V2Fe4CdO12 (Cmce) was studied in r2SCAN+U, where its ΔE_f equals -1.86 eV atom⁻¹.

Within DFT-r2SCAN, Cu2ZnSiSeS3 (Cm) is found to have a ΔE_f of -0.62 eV atom⁻¹.

Within r2SCAN+rVV10, Au2AgTiP5 (Pmmm) is found to have a ΔE_f of -0.19 eV atom⁻¹.

In6Tl5AuCs8 (R-3c) was studied in r2SCAN+rVV10, where its ΔE_f equals -0.26 eV atom⁻¹.

Co3YSi (P4/nmm) was studied in DFT-r2SCAN, where its ΔE_f equals -0.42 eV atom⁻¹.

Within r2SCAN+U, AgV2O5 (P-1) is found to have a ΔE_f of -2.02 eV atom⁻¹.

Within DFT-r2SCAN, Mn3BaS4 (Pbcm) is found to have a ΔE_f of -1.43 eV atom⁻¹.

Within DFT-r2SCAN, Pt3Y2Ge3 (Im-3m) is found to have a ΔE_f of -0.97 eV atom⁻¹.

AlFe2Se4 (P-3m1) was studied in DFT-r2SCAN, where its ΔE_f equals -0.56 eV atom⁻¹.

diiron nickel tetraoxide (Ima2) was studied in DFT-HSE06, where its ΔE_f equals -1.70 eV atom⁻¹. Measurements on NiFe2O4 (trevorite, Fd-3m) find a formation enthalpy of -1070.5 kJ/mol (298 K).

PdGeO3 (R-3) (no spin) was studied in DFT-r2SCAN, where its ΔE_f equals -1.19 eV atom⁻¹.

Ru3MnSi4 (R3) was studied in DFT-r2SCAN, where its ΔE_f equals -0.57 eV atom⁻¹.

Within r2SCAN+U, AlCoCu4Li2Cs4F24 (P1) is found to have a ΔE_f of -2.49 eV atom⁻¹.

Within r2SCAN+U, Ni2PtO4 (P4122) is found to have a ΔE_f of -0.98 eV atom⁻¹.

Within DFT-r2SCAN, Mn6Co5LiSi12N24 (P1) is found to have a ΔE_f of -0.90 eV atom⁻¹.

Within DFT-r2SCAN, GaMn2Si (P4/mmm) is found to have a ΔE_f of -0.21 eV atom⁻¹.